Simulation summary

Within optB88-vdW on rev-vdW-DF2 geometries, an ordered monolayer of the amine C6H7N (R-NH2 → RNH2*, R = phenyl) on bare rutile TiO2(110) (5.23 × 10¹⁴ molecules/cm², 2 per cell) (remark: this kind of calculation missed its lab check; sensitive to the slab's thickness; such changes were mostly too negative; not every molecule is bonded to the surface) is found to have a work function shift relative to the uncoated surface, from the vacuum potential step in the absence of band bending of -0.64 eV.